strontium hafnium tin oxide (Sr2HfSnO6) (space group P4/mmm), at p = 5 GPa / PBE0@PBE / calculated VBM–CBM gap 5.48 eV
MnNiSe2 (space group R3m) / rev-vdW-DF2 / ΔE_f -0.31 eV atom⁻¹
As1 Ga4 P3 (space group Amm2), uniaxial [100] strain of +2.25% / GW (G0W0@PBE) / calculated VBM–CBM gap 1.76 eV [measured: GaP0.75As0.25 (alloy, F-43m): band gap 2.12 eV (300 K, indirect, single-crystal epitaxial film, optical measurement)]
VS2, sheet, +0.8% biaxial strain in its plane / LDA / mean density of states in a window of roughly ±0.2 eV centred on E_F 0.769 states/eV per atom / E_strained − E_unstrained 1.264 meV atom⁻¹ / mean in-plane stress (σ_xx + σ_yy)/2 (negative in compression) 0.922 N/m